Calculated properties

NiCu₂Co in Cmmm, #65, lattice parameters set to CoPt₂Ni values
functional: PBE
net moment: 0.56 μB/atom

SnCoCuAg in F-43m, #216, at p = 7.5 GPa
functional: r2SCAN
remark: doubtful
net moment: 0.38 μB/atom

Ru₃Sr₂BaO₉ in P4/mmm, #123
functional: PBEsol
net moment: 0.28 μB/atom

CaCu5-type Ni₅La, +3% equibiaxial strain in (11-20)
functional: vdW-DF-C09
remark: doubtful: the smearing may have much effect on the result
net moment: 0.16 μB/atom

MnNbP in Pnma, #62
functional: PBEsol
net moment: 0.34 μB/atom

tetragonal MnCaO₃
functional: PBEsol+U
net moment: 0.00 μB/atom

TaMnFe4 in P-6m2, on the lattice of VMnFe4
functional: PBE
net moment: 1.30 μB/atom

CuNa₂F₄ in P2₁/c, #14
functional: PBEsol
net moment: 0.14 μB/atom

RuFe in Pm-3m, #221
functional: r2SCAN+rVV10
net moment: 1.97 μB/atom

FeLiAsO₄ in Pnma, #62, lattice parameters set to LiFePO₄ values
functional: rSCAN
net moment: 0.57 μB/atom

Mn₃Li₅NaF₁₈ in C2, #5
functional: r2SCAN
net moment: 0.33 μB/atom

VMoS₄ in P-6m2, #187
functional: LDA
net moment: 0.07 μB/atom